LC-ωPBE-D3(BJ)/SMD//B3LYP-D4 run on Si-Si bond cleavage by aqueous HF in the Si(SiH3)(SnH3)(OH)-SiH3 cluster model of SiGeSn, 1 M etchant, 3 more waters treated explicitly, associative channel (remark: this method missed its lab check; the change with temperature is unreliable; a structure keeps a stray imaginary mode) finished: decadic logarithm of the Eyring–Polanyi rate per bond in s⁻¹ at 80 °C with etchant at 1 mol dm⁻³ = -5.1
ωB97M-V/C-PCM//B3LYP-D4 run on aqueous cleavage of the Si-O bond of SiF2-O in the ring SiF2O(SiH2O) (a cluster model of strained SiO2) by water, pure water, 3 explicit water molecules added, via the associative pathway (remark: this method missed its lab check; the change with temperature is unreliable; rough, as its top isn't a saddle) finished: lg(k/s⁻¹) per bond from Eyring theory in pure H2O at 80 °C = 7.4, lg(k/s⁻¹) per bond from Eyring theory in pure H2O at 160 °C = 7.2
ωB97M-V/C-PCM//B3LYP-D4 run on the aqueous cleavage of the Ga-As bond of Ga(OH)2(H2O)-AsH2 (a cluster model of GaAs) by water, 3 further explicit waters, in pure water, hydrolysis (remark: this method missed its lab check; the change with temperature is unreliable; rough, as its top isn't a saddle; the metal has fewer neighbors than in many solids, so may react far more easily than its film; the metal may hold too few waters; ωB97M-V's barriers on metals are below measured ones) finished: lg(k/s⁻¹) per bond from Eyring theory in pure H2O at 80 °C = -2.1, lg(k/s⁻¹) per bond from Eyring theory in pure H2O at 160 °C = -0.5
PBE0-D3(BJ)/SMD//B3LYP-D4 run on the aqueous cleavage of the Si-O bond of SiF-O at a corner of the cage Si4O6, whose other corners bear H (a cluster model of SiO2) by water, 3 further explicit waters, in pure water, associative path (remark: this method missed its lab check; the change with temperature is unreliable) finished: lg(k/s⁻¹) per bond from Eyring theory in pure H2O at 80 °C = 6.8, lg(k/s⁻¹) per bond from Eyring theory in pure H2O at 160 °C = 6.5